* PbSiTe₂ (Pm): r²SCAN+rVV10 volumetric mass density 6.46 g/cm3, energy above the convex hull of competing phases 229 meV/atom, cohesive energy per atom 3.29 eV atom⁻¹
* Mg₃Te₂Se (Cmc2₁): r²SCAN+rVV10 net magnetic moment μ 0.0 μ_B/atom
* CaMnO₂ (R-3m), temperature: 300: Boltzmann equation in PET-OMat, on a structure that the potential relaxed and DFT didn't wave-like tunneling fraction of κ_L at 300 K from the Boltzmann transport equation with a machine learning potential 4.60 %, four-phonon scattering rate normalized to the total rate for heat-carrying phonons at 300 K (BTE with MLP force constants) 11.2 %, Λ at κ_cum/κ_L = 0.5 (MLP-based phonon BTE, 300 K) 10.0 nm, lattice thermal conductivity along the a axis at 300 K from the Boltzmann transport equation with a machine learning interatomic potential 8.47 W/mK, bb component of the lattice thermal conductivity tensor at 300 K (BTE with MLIP force constants) 8.47 W/mK, κ_L along c at 300 K (MLIP-BTE) 6.38 W/mK
* CdGaAlS₄ (I-4): PBEsol, with HSE06's band energies density-of-states-mass-weighted electron mobility 28 cm²/Vs, electron mobility μ_n parallel to c (tetragonal, trigonal or hexagonal symmetry) 200 cm²/Vs
* HfTi₂C₃ (Immm): the bands' velocities (r²SCAN, with PBEsol's spin-orbit correction) r2SCAN plasma energy including any spin-orbit correction 3.55 eV
* LiGe₂N₃ (Cmc2₁), (010) surface plane: r²SCAN+rVV10 specific surface energy 1.8 J m⁻²
* Ag₄Zn₃ (I4/mmm): r²SCAN, harmonic min ω_opt(Γ) (r2SCAN, < 0 if imaginary) 52 cm⁻¹, max. phonon frequency at q = 0 (r2SCAN, without NAC) 174 cm⁻¹, minimum r2SCAN phonon frequency at cell-doubling zone-boundary points (negative if imaginary) 28 cm⁻¹, r²SCAN minimum phonon frequency (negative if imaginary, otherwise set to 0) 0 cm⁻¹, maximum phonon frequency (r2SCAN) 185 cm⁻¹, first moment of the normalized r2SCAN phonon density of states 112 cm⁻¹
* BeAl₂SiN₄ (I-42m): r2SCAN volumetric mass density 3.25 g/cm3, energy above the convex hull of competing phases 50 meV/atom, cohesive energy per atom 5.82 eV atom⁻¹
* YMgPd (P-62m): r2SCAN bulk modulus B 76 GPa
* AlHf₄N₃ (P6₃/mmc), (10-13) surface plane: PBEsol specific surface energy 2.3 J m⁻²
* Na₄Ni₅O₁₀ (P-1): Boltzmann equation in r²SCAN+U (remark: without scattering by spins) lattice thermal conductivity anisotropy κ_max/κ_min at 300 K (r2SCAN+U, BTE) 2.31, lattice thermal conductivity along the least conductive direction at 300 K (BTE, r2SCAN+U) 4.67 W/mK, directionally averaged κ_L at 300 K (BTE, r2SCAN+U) 8.38 W/mK, mean phonon thermal conductivity κ_ph at 300 K and 20 nm grain size calculated using r2SCAN with a Hubbard U correction 4.07 W/mK
* Mg₂Ge₃O₈ (C2/m): r²SCAN+rVV10 theoretical band gap E_g 4.2 eV
* calcium sulphite (Pnma): r2SCAN modulus of elasticity in shear 29 GPa, elastic modulus (E) 75 GPa
* CoTa2O6 (P42/mnm): r2SCAN formation energy -2.7 eV atom⁻¹
* Y3Zr2Sb3 (P63/mcm): Meep, on r²SCAN+rVV10 extinction ratio of the wire-grid polariser at a wavelength of 193 nm 21.7 dB, WGP transmission T (λ = 193 nm) 33 %
* ZrSnO₄ (P2/c): r²SCANh, of the electrons alone, at long wavelengths n_max − n_min 0.066, index of refraction 2.043
* NaLi₃Sr₂Cd₁₂ (P-6m2): r²SCAN, with independent particles extinction coefficient k of the film at 248 nm 1.93, refractive index n of the film at 248 nm 0.64
* NaLaMgWO₆ (C2/m): HSE06 theoretical direct gap E_g^dir 4.70 eV
* TiSnO₄ (Cmmm): r2SCAN high-frequency dielectric constant ε_∞ (r2SCAN) 5.22
* Hf₂Pd₃Hg (P4mm): r2SCAN V/N 18 Å^3/atom
* IrIn₅ (Pmma): r²SCAN, with independent particles extinction coefficient k of the film at 248 nm 2.59, refractive index n of the film at 248 nm 1.10
* Sr₂YFe₂AlO₇ (Ima2): r²SCAN+U maximum on-site magnetic moment 3.28 μ_B, net magnetization 0.00 T, energy gain of the FM state over the most stable alternative spin configuration -52 meV per magnetic atom
* Sr₂InNbO₆ (P2₁/c), (11-2) surface plane: r2SCAN (remark: perhaps lowered by a distortion) specific surface energy 1.3 J m⁻²
* CuAu-ordered copper indium disulfide: r2SCAN max. principal κ_L (300 K, BTE, r2SCAN) 9.98 W/mK, r2SCAN isotope effect P = (κ_pure − κ_nat)/κ_nat on the lattice thermal conductivity at 300 K 0.56 %